Computed values

Tetrakis(dimethylamido)hafnium adsorbed on a full inhibitor layer of trichloro(propyl)silane (bound by Si(nPr)Cl3 → SiC3H7Cl2* + Cl*; 2.0 per nm²) on clean copper (111) surface (1.48 nm² supercell) was studied in r2SCAN+rVV10, where its minimum N(molecule)–H(inhibitor) distance equals 2.61 Å, its vertical position of the precursor's Hf atom relative to the topmost non-hydrogen atom of the unperturbed layer, positive above equals 2.7 Å and its net QTAIM (Bader) charge of the adsorbed species equals 0.04 e.